Crystal, System, Method, Remark, Quadrupole coupling C_Q of ¹⁷O [MHz]
melt-quenched amorphous InGaZnO4 (quench rate 3 K/ps), "O atom (bonded to 1 In, 2 Ga and 1 Zn; 2.96 Å from the defect) at interstitial H (charge -1; as H on metal; nearest metals Zn at 1.6 Å, Zn at 1.8 Å, Ga at 2.8 Å, Ga at 3.0 Å and In at 3.1 Å)", HSE06 on r2SCAN geometries, such values missed their lab check; a learned potential made the glass; usually not the lowest form at this charge, -4.33